ωB97X-D3(BJ) gives gaseous ZnMe(CH2SiMe3) (name: methyl(trimethylsilylmethyl)zinc) a Zn–C distance (center to ligand) of 1.943 Å and a C–Zn–C valence angle of 178 deg.
r2SCAN+rVV10 gives interstitial O at the coincidence interface of B20 CoSi(001) with two sheets of graphene (most stable site, one solute atom per 0.77 nm², matched at 4:15 surface cells, rotated by 15°, graphene strained by 0.8% and -3%) (remark: an idealized interface, with no sites tried inside the graphene; may not be fully relaxed; the host has moments that may be an artifact; the interface was relaxed in a higher electronic state) a nearest Si neighbor distance of the O solute of 1.73 Å, a nearest Co neighbor distance of the O solute of 1.93 Å, a net Bader charge of the O solute of -1.58 e and a Voronoi cell volume of the O solute of 12.4 Å^3.
HISS gives a Si vacancy paired with interstitial Cl in diamond cubic elemental silicon (total magnetic moment 1 μB for q = +2 and 0 μB for q = +1) (remark: may be a broken-symmetry spin state; such values missed their lab check) a vertical emission energy for radiative capture of an electron by the defect in charge state +2 of 0.98 eV, a vertical excitation energy from the defect level to the CBM, initial charge state +1 of 1.30 eV, a vertical PL energy, valence band hole captured by the defect at q = +1 of 0.12 eV and a vertical absorption energy for exciting a valence band electron to the defect at charge +2 of 0.44 eV.
r2SCAN predicts that an In atom (with a share of the trapped electrons; neighbours O at 2.02, 2.03 and 2.12 Å; nearest metal Ga at 2.80 Å; 1.83 Å from the defect) at an O vacancy (charge 0; the missing O was bonded to 2 In and 1 Ga; nearest metals In at 1.7 Å, Ga at 1.7 Å, In at 1.8 Å, Zn at 3.4 Å and In at 3.8 Å) in amorphous InGaZnO4 of low density (4.75 g/cm³) (remark: not checked against measurements; a learned potential made the glass; with the core hole its sign may differ) has an In 1s binding energy shift without final-state effects, relative to the In average in the defect-free film of 0.39 eV and an initial-state indium 1s core-electron binding energy minus that of the same atom without the defect of 0.47 eV.